## K2AgNbS4 in Fddd
r2SCAN+rVV10 results
D<sub>calc</sub>: 3.14 g/cm^3

## tetragonal Fe<sub>11</sub>Co<sub>5</sub> in P4/mmm
r²SCAN results
d ln M/d ln V: 0.51
modulus of hydrostatic compression: 190 GPa

## TbPtAl in Pnma
r²SCAN results
remark: 4f levels left out
theoretical electronic band gap: 0.00 eV

## Au2TiAl in P4/mmm
r²SCAN results
formation energy: -0.44 eV/atom